Calculated properties

crystal; space group; system; functional; remark; surface energy σ [J m⁻²]
hexagonal TaAgS2(10-10) surface; P6_3/mmc, No. 194; film 8.5 angstroms in thickness; HSE06; doubtful: it includes the strain energy of another functional's geometry; 1.07
SrTiO3; R-3; (11-20) surface, 10.7 Å film; rev-vdW-DF2; doubtful: it includes the strain energy of another functional's geometry; 0.71